Computed values

r2SCAN meta-GGA gives Ca3Al2O6 in P21 a volumetric mass density of 2.98 g/cc, a decomposition energy ΔE_d (compound minus competing phases) of 84 meV per atom and a cohesive energy per atom of 5.98 eV/atom. Measurements on Ca3Al2O6 (phase not stated) find a density of 3.038 g/cm³ (298 K, cubic).
r²SCAN+rVV10 predicts that tetragonal MgAg2GeTe4 in I-4, tetragonal has a volumetric mass density of 5.43 g/cc, a decomposition energy ΔE_d (compound minus competing phases) of 23 meV per atom and a cohesive energy per atom of 3.05 eV/atom.
r²SCAN+U gives tetragonal V2Ba3O7 in I4/mmm, tetragonal a volumetric mass density of 6.17 g/cc and a decomposition energy ΔE_d (compound minus competing phases) of 52 meV per atom.
r²SCAN+rVV10 predicts that monoclinic CuAsTe in C2/m, monoclinic has a volumetric mass density of 5.98 g/cc, a decomposition energy ΔE_d (compound minus competing phases) of 95 meV per atom, a cohesive energy per atom of 3.18 eV/atom and a density of states at the Fermi level of 0.19 per eV per atom.
r2SCAN meta-GGA predicts that cubic GeSi7 in I213, cubic has a volumetric mass density of 2.74 g/cc, a decomposition energy ΔE_d (compound minus competing phases) of 5 meV per atom and a cohesive energy per atom of 4.57 eV/atom.
r²SCAN+rVV10 gives orthorhombic In4SeS5 in Pmmn, orthorhombic a volumetric mass density of 4.77 g/cc, a decomposition energy ΔE_d (compound minus competing phases) of 69 meV per atom and a cohesive energy per atom of 3.54 eV/atom.
DFT (PBEsol) gives tetragonal GaCaN in P4/nmm, tetragonal a volumetric mass density of 4.41 g/cc, a decomposition energy ΔE_d (compound minus competing phases) of -21 meV per atom and a density of states at the Fermi level of 0.15 per eV per atom. Measurements on GaCaN (phase not stated) find a density of 4.29 g/cm³ (tetragonal).
r²SCAN+U gives SrV3O8 in C2/m a volumetric mass density of 3.62 g/cc and a decomposition energy ΔE_d (compound minus competing phases) of 10 meV per atom.
r²SCAN+rVV10 predicts that monoclinic zirconium titanate (ZrTiO4) in P2/c, monoclinic (spin polarisation off) has a volumetric mass density of 5.34 g/cc and a cohesive energy per atom of 7.29 eV/atom. Experiment gives ZrTiO4 (orthorhombic, Pbcn) a density of 5.15 g/cm³ (theoretical density from unit cell).
r2SCAN meta-GGA gives monoclinic Al5Sb3Te3 in Cm, monoclinic a volumetric mass density of 4.34 g/cc, a decomposition energy ΔE_d (compound minus competing phases) of 23 meV per atom and a cohesive energy per atom of 3.33 eV/atom.
r2SCAN meta-GGA gives tetragonal SnZn2GeAs4 in I-4, tetragonal a volumetric mass density of 5.40 g/cc, a decomposition energy ΔE_d (compound minus competing phases) of 6 meV per atom and a cohesive energy per atom of 2.93 eV/atom.
r2SCAN meta-GGA predicts that Ti16MnC8As7 in P-6m2 (no spin) has a volumetric mass density of 5.70 g/cc, a cohesive energy per atom of 5.86 eV/atom and a density of states at the Fermi level of 0.571 per eV per atom.
r2SCAN meta-GGA gives orthorhombic magnesium selenate (MgSeO4) in Cmcm, orthorhombic (spin polarisation off) a volumetric mass density of 3.83 g/cc and a cohesive energy per atom of 4.17 eV/atom.
r2SCAN meta-GGA predicts that orthorhombic Ga3Ca2 in Cmcm, orthorhombic has a volumetric mass density of 3.75 g/cc, a decomposition energy ΔE_d (compound minus competing phases) of 183 meV per atom, a cohesive energy per atom of 2.93 eV/atom and a density of states at the Fermi level of 0.42 per eV per atom.
r2SCAN meta-GGA gives tetragonal Ta2SrK2O7 in I4/mmm, tetragonal a volumetric mass density of 6.16 g/cc, a decomposition energy ΔE_d (compound minus competing phases) of -44 meV per atom and a cohesive energy per atom of 6.28 eV/atom.
r²SCAN+U predicts that tetragonal MnSb2O4 in P42/mbc, tetragonal has a volumetric mass density of 5.22 g/cc and a decomposition energy ΔE_d (compound minus competing phases) of -34 meV per atom. In the lab, it shows a density of 5.31 g/cm³ (Pb3O4 type, X-ray density).
r2SCAN meta-GGA gives hexagonal Ir3ReLu2 in P63/mmc, hexagonal a volumetric mass density of 17.70 g/cc, a decomposition energy ΔE_d (compound minus competing phases) of 19 meV per atom, a cohesive energy per atom of 7.04 eV/atom and a density of states at the Fermi level of 0.90 per eV per atom.
r2SCAN meta-GGA predicts that cubic Al16Ru7Zr6 in Fm-3m, cubic has a volumetric mass density of 6.03 g/cc, a decomposition energy ΔE_d (compound minus competing phases) of 23 meV per atom, a cohesive energy per atom of 5.38 eV/atom and a density of states at the Fermi level of 0.53 per eV per atom.
r2SCAN meta-GGA gives triclinic TiBi17Y6O36 in P1, triclinic a volumetric mass density of 7.62 g/cc, a decomposition energy ΔE_d (compound minus competing phases) of 99 meV per atom and a cohesive energy per atom of 4.79 eV/atom.
r²SCAN+U predicts that LiNi3AlO5 in Cm has a volumetric mass density of 5.55 g/cc and a decomposition energy ΔE_d (compound minus competing phases) of 43 meV per atom.
r2SCAN meta-GGA gives rhombohedral Ag3LaS3 in R-3, rhombohedral a volumetric mass density of 5.78 g/cc, a decomposition energy ΔE_d (compound minus competing phases) of 37 meV per atom and a cohesive energy per atom of 4.02 eV/atom.
r2SCAN meta-GGA gives monoclinic ZrHfC in C2/m, monoclinic a volumetric mass density of 9.27 g/cc, a decomposition energy ΔE_d (compound minus competing phases) of 41 meV per atom, a cohesive energy per atom of 7.28 eV/atom and a density of states at the Fermi level of 0.58 per eV per atom.
r2SCAN meta-GGA predicts that orthorhombic Fe4Sc3Ge4 in Immm, orthorhombic has a volumetric mass density of 6.16 g/cc, a decomposition energy ΔE_d (compound minus competing phases) of 27 meV per atom, a cohesive energy per atom of 4.70 eV/atom and a density of states at the Fermi level of 0.67 per eV per atom.
r²SCAN+U predicts that Ca8HgZnFe6Si16O48 in C2 has a volumetric mass density of 3.88 g/cc and a decomposition energy ΔE_d (compound minus competing phases) of 35 meV per atom.
r²SCAN+rVV10 predicts that Hf2OsIr in Fm-3m has a volumetric mass density of 17.97 g/cc, a decomposition energy ΔE_d (compound minus competing phases) of 89 meV per atom, a cohesive energy per atom of 8.21 eV/atom and a density of states at the Fermi level of 0.60 per eV per atom.
r²SCAN+rVV10 predicts that rhombohedral Bi2Pb3Te6 in R-3m, rhombohedral has a volumetric mass density of 7.89 g/cc, a decomposition energy ΔE_d (compound minus competing phases) of 4 meV per atom and a cohesive energy per atom of 3.06 eV/atom.
r²SCAN+rVV10 predicts that monoclinic bismuth magnesium titanate (Bi2MgTiO6) in Pc, monoclinic has a volumetric mass density of 7.95 g/cc, a decomposition energy ΔE_d (compound minus competing phases) of 13 meV per atom and a cohesive energy per atom of 5.20 eV/atom.
r2SCAN meta-GGA gives orthorhombic Ga4Sc3 in Cmcm, orthorhombic (spin polarisation off) a volumetric mass density of 5.17 g/cc, a cohesive energy per atom of 3.96 eV/atom and a density of states at the Fermi level of 0.565 per eV per atom.
r2SCAN meta-GGA gives monoclinic Tl2B2Se7 in C2/c, monoclinic a volumetric mass density of 5.56 g/cc, a decomposition energy ΔE_d (compound minus competing phases) of -7 meV per atom and a cohesive energy per atom of 3.40 eV/atom.
r2SCAN meta-GGA predicts that orthorhombic Pd7Se4 in P21212, orthorhombic has a volumetric mass density of 9.11 g/cc, a decomposition energy ΔE_d (compound minus competing phases) of -6 meV per atom, a cohesive energy per atom of 3.83 eV/atom and a density of states at the Fermi level of 0.44 per eV per atom. In the lab, it shows a density of 9.39 g/cm³ (annealed at 405 C).
r2SCAN meta-GGA predicts that corundum-type Ti2O3 in R-3c has a volumetric mass density of 4.63 g/cc, a decomposition energy ΔE_d (compound minus competing phases) of -21 meV per atom, a cohesive energy per atom of 6.74 eV/atom and a density of states at the Fermi level of 0.22 per eV per atom. Measurements on it find a density of 4.6 g/cm³ (trigonal) and a cohesive energy of 6.7 eV per atom (heat of atomization of crystalline solid).
r2SCAN meta-GGA gives Ba3BiO6 in P21/c a volumetric mass density of 6.47 g/cc, a decomposition energy ΔE_d (compound minus competing phases) of 70 meV per atom, a cohesive energy per atom of 4.68 eV/atom and a density of states at the Fermi level of 0.39 per eV per atom.